First-principles data

Y4SnS2 [Cmcm]
functional: r2SCAN+rVV10
450 nm reflectance: 39 %
550 nm reflectance: 38 %
633 nm reflectance: 40 %
650 nm reflectance: 40 %

orthorhombic CoTaTi [Fddd]
functional: r²SCAN
distance between nearest cobalt atoms: 2.48 Å
Ti–Co nearest-neighbor distance: 2.52 Å
Ta–Co nearest-neighbor distance: 2.57 Å